{"formula": "Rb3AgI2", "sg": "Immm", "xc": "LDA", "lowest ω_opt(Γ) (< 0 if imaginary) [cm-1]": 31.27}
{"formula": "NbRh2", "sg": "#63", "case": "on the lattice of WRh2", "xc": "r²SCAN", "lowest ω_opt(Γ) (< 0 if imaginary) [cm-1]": 99.32}
{"formula": "CaCdGe", "sg": "P4/nmm", "case": "on the lattice of CaMgGe", "xc": "HSE06", "lowest ω_opt(Γ) (< 0 if imaginary) [cm-1]": 81.08}
{"formula": "BaIrGeO6", "sg": "#149", "xc": "GGA-PBEsol", "remark": "not the ground state; doubtful", "lowest ω_opt(Γ) (< 0 if imaginary) [cm-1]": 85.37}
{"formula": "KSe", "sg": "#64", "xc": "r²SCAN", "lowest ω_opt(Γ) (< 0 if imaginary) [cm-1]": 48.41, "orientationally averaged electronic relative permittivity εr,∞": 3.377, "static refractive index n(0) averaged over directions": 1.838}
{"formula": "SrAl2S4", "sg": "Cccm", "xc": "r²SCAN", "lowest ω_opt(Γ) (< 0 if imaginary) [cm-1]": 59.74, "orientation-averaged phonon thermal conductivity at 300 K [W m-1 K-1]": 4.439, "directionally averaged lattice thermal conductivity at 300 K without isotope scattering [W m-1 K-1]": 4.474}
{"formula": "Ag2Ga2SSe3", "sg": "#5", "xc": "N12", "lowest ω_opt(Γ) (< 0 if imaginary) [cm-1]": 30.83}
{"formula": "HfCoCuSi2", "sg": "#119", "xc": "r²SCAN", "lowest ω_opt(Γ) (< 0 if imaginary) [cm-1]": 122.8}
{"formula": "Ir2C", "sg": "#58", "xc": "r²SCAN", "lowest ω_opt(Γ) (< 0 if imaginary) [cm-1]": 76.21}
{"formula": "CdRh2In", "sg": "#225", "xc": "HISS", "lowest ω_opt(Γ) (< 0 if imaginary) [cm-1]": 170.5}
{"formula": "CsKSeS", "sg": "#156", "xc": "PET-MAD-S 1.6 (machine-learned potential)", "lowest ω_opt(Γ) (< 0 if imaginary) [cm-1]": 69.80, "orientation-averaged phonon thermal conductivity at 300 K [W m-1 K-1]": 0.906, "300 K lattice thermal conductivity (LTC) transverse to the c axis [W m-1 K-1]": 0.961, "lattice thermal conductivity κL along c at 300 K [W m-1 K-1]": 0.796, "directionally averaged lattice thermal conductivity at 300 K without isotope scattering [W m-1 K-1]": 0.910}
{"formula": "NaTiSe2", "sg": "#119", "xc": "HSE06", "lowest ω_opt(Γ) (< 0 if imaginary) [cm-1]": 43.02}
{"formula": "GeSi4", "sg": "#119", "case": "at 0.5 GPa", "xc": "HSE06", "lowest ω_opt(Γ) (< 0 if imaginary) [cm-1]": 89.08}
{"formula": "In2Ga2P3Sb", "sg": "#35", "xc": "LDA", "lowest ω_opt(Γ) (< 0 if imaginary) [cm-1]": 56.63}
{"formula": "Ga3AlSbAs3", "sg": "#6", "xc": "MACE-MPA-0 (machine-learned potential)", "lowest ω_opt(Γ) (< 0 if imaginary) [cm-1]": 50.79}
{"formula": "CdZr2Au3", "sg": "P4/mmm", "xc": "GGA-PBEsol", "lowest ω_opt(Γ) (< 0 if imaginary) [cm-1]": 52.91}
{"formula": "CaPdSb2O6", "sg": "#146", "xc": "MACE-MPA-0 (machine-learned potential)", "lowest ω_opt(Γ) (< 0 if imaginary) [cm-1]": 77.84}
{"formula": "TaMoIr2", "sg": "#119", "xc": "MACE-MPA-0 (machine-learned potential)", "lowest ω_opt(Γ) (< 0 if imaginary) [cm-1]": 76.81}
{"formula": "Mg3Ni2Cu", "sg": "#65", "xc": "GGA-PBEsol", "lowest ω_opt(Γ) (< 0 if imaginary) [cm-1]": 32.49}
{"formula": "Ta4NbWC3", "sg": "P3m1", "xc": "MACE-MPA-0 (machine-learned potential)", "lowest ω_opt(Γ) (< 0 if imaginary) [cm-1]": 44.51}
{"formula": "SrCaMgTe3", "sg": "#15", "xc": "r²SCAN", "lowest ω_opt(Γ) (< 0 if imaginary) [cm-1]": -75.66}
{"formula": "CuScSe2", "sg": "#25", "case": "at 0.5 GPa", "xc": "vdW-DF2", "lowest ω_opt(Γ) (< 0 if imaginary) [cm-1]": 100.9}
{"formula": "AgGeP", "sg": "#160", "xc": "BEEF-vdW", "lowest ω_opt(Γ) (< 0 if imaginary) [cm-1]": 69.25}
{"formula": "Sc2InAlN4", "sg": "#156", "case": "on the lattice of Sc2GaAlN4", "xc": "HSE06", "lowest ω_opt(Γ) (< 0 if imaginary) [cm-1]": 80.69}
{"formula": "HfTeH2", "sg": "#166", "case": "on the lattice of HfSeH2", "xc": "r²SCAN+D3(BJ)", "lowest ω_opt(Γ) (< 0 if imaginary) [cm-1]": 50.73}
{"formula": "Ru2CuAl", "sg": "#47", "xc": "PET-OMAD-S (machine-learned potential)", "lowest ω_opt(Γ) (< 0 if imaginary) [cm-1]": 144.0}
{"formula": "CsH2I", "sg": "#59", "xc": "r²SCAN", "lowest ω_opt(Γ) (< 0 if imaginary) [cm-1]": -176.0, "orientationally averaged electronic relative permittivity εr,∞": 2.647, "static refractive index n(0) averaged over directions": 1.627}
{"formula": "Zr5Ru3", "sg": "P4/mmm", "case": "-2.25% uniaxial strain along [110], other dimensions held", "xc": "CHGNet 0.3.0 (machine-learned potential)", "lowest ω_opt(Γ) (< 0 if imaginary) [cm-1]": 33.12}
{"formula": "LaFe2Si2", "sg": "#139", "xc": "GGA-PBEsol", "lowest ω_opt(Γ) (< 0 if imaginary) [cm-1]": 145.6}
{"formula": "CaNiPd", "sg": "#74", "xc": "GGA-PBEsol", "lowest ω_opt(Γ) (< 0 if imaginary) [cm-1]": 96.14, "EPC constant λ": 0.209, "conduction-electron mean free path at 300 K [nm]": 6.850}
{"formula": "YScCO", "sg": "#186", "case": "on the lattice of YAlCO", "xc": "GGA-PBEsol", "lowest ω_opt(Γ) (< 0 if imaginary) [cm-1]": 75.36, "orientationally averaged electronic relative permittivity εr,∞": 8.880, "static refractive index n(0) averaged over directions": 2.980}
{"formula": "VGaRu2", "sg": "#123", "xc": "MACE-MPA-0 (machine-learned potential)", "lowest ω_opt(Γ) (< 0 if imaginary) [cm-1]": 61.51}